DFT results

1. rhombohedral Hf5Tl2N3 (#166): PET-OMat-S (machine-learned potential) elastic modulus C44 80.65 GPa, isotropic Poisson ratio (VRH) 0.282, aggregate compressional wave velocity VP 4.271 km s⁻¹, transverse acoustic velocity vT in polycrystalline form 2.351 km s⁻¹, Debye temperature ΘD from the average sound velocity 309.2 K
2. TiAgCu2 (Pmm2), on the lattice of CoAgCu2: PBEsol (remark: doubtful) near-Fermi-level density of states (DOS, window half-width ≈ 0.2 eV) 0.373 states/eV per atom
3. tetragonal Cs4CrTe4 (#121): HSE06 maximum site-projected spin moment 2.884 μB
4. Ir7Cd (Fm-3m), on the lattice of Ir7Ga: SevenNet-0 (machine-learned potential) bulk modulus B 331 GPa
5. cubic LiNbRuSi (#216): LDA softest optical mode frequency at q = 0 (negative if unstable) 238.6 cm^-1
6. triclinic ordered Al0.25In0.25Ga0.5P0.25Sb0.75 (#1): r²SCAN atomic volume 28 Å³ per atom
7. hexagonal BaPt3Cu2 (#191), +1.2% uniaxial strain along [0001]: LDA atomic volume 17 Å³ per atom
8. orthorhombic SrMnIrAs2 (#22), +1.6% uniaxial strain along [001], other dimensions held: PBEsol avg. NN distance rNN 2.608 Å, minimum first-shell distance around Ir 2.444 Å, d_max from Ir to its first coordination shell 2.444 Å
9. Sc2TiVO6 (R3): MACE-MPA-0 (machine-learned potential) (remark: not the ground state; without LO-TO splitting) top zone-centre optical mode 618 cm^-1
10. Ti2NbN3 (Immm): r²SCAN near-Fermi-level density of states (DOS, window half-width ≈ 0.2 eV) 0.419 states/eV per atom
11. triclinic ordered PdTe0.5Se0.5S (#1), -0.5% biaxial strain in the (001) plane: PBEsol (remark: doubtful: the gap is so narrow that the bands may be crossed or inverted) theoretical band gap 0.1 eV
12. orthorhombic BaSrHfS4 (#65), +0.5% biaxial strain in the (001) plane: BLYP (remark: doubtful) direction-averaged hole mass mh (harmonic mean) 0.865 mₑ